Computed values

Task: estimate the scalar-relativistic r2SCAN result for an isolated pair of neutral Na and Nb atoms (lowest electronic state found, spin-unrestricted).
Answer: expectation value of S² (0.5 Å apart) 2.01, expectation value of S² (0.6 Å apart) 0.00, expectation value of S² (0.7 Å apart) 0.00, expectation value of S² (0.8 Å apart) 0.00, expectation value of S² (0.9 Å apart) 0.00 and expectation value of S² (1 Å apart) 0.00

Task: estimate the binary-encounter-Bethe (BEB) theory on Hartree-Fock orbitals with an ωB97M-V threshold result for gaseous In(OH)3 (name: trihydroxoindium) (remark: not checked against measurements).
Answer: electron-impact ionization rate coefficient (Maxwellian electrons, kT = 2 eV) 1.4e-16 m³/s, electron-impact ionization rate coefficient (Maxwellian electrons, kT = 3 eV) 1.3e-15 m³/s, electron-impact ionization rate coefficient (Maxwellian electrons, kT = 5 eV) 9.8e-15 m³/s and electron-impact ionization rate coefficient (Maxwellian electrons, kT = 10 eV) 5.5e-14 m³/s

Task: estimate the r2SCAN+rVV10 result for a gain peak (mostly the O-H stretch of hydrogen-bonded OH bonded to two Al and Hf; the lower in wavenumber of 2 such) in the infrared difference spectrum (after less before, reacting groups only, field normal to the surface, 20 cm-1 line width) of the step O-HfCl3* + H2O → O-HfCl2(OH)* + HCl (earlier: HfCl4 binds at O-H and loses Cl as HCl) on hydroxylated (0001) surface of α-Al2O3 at a bridging OH coverage of 15.3 nm⁻² (1.4 nm² surface cell) (remark: not checked against measurements; the product may have lower forms).
Answer: infrared intensity gained (per cell, as that of one line of the same height) 1.3 km/mol

Q: What does B3LYP-D4/C-PCM with no outer waters give for aqueous [Ru(OH)2(H2O)4] (distorted octahedral, singlet)?
A: The bond length from Ru to hydroxide is 2.091 Å, the shortest bond length from Ru to water is 2.150 Å and the longest bond length from Ru to water is 2.223 Å.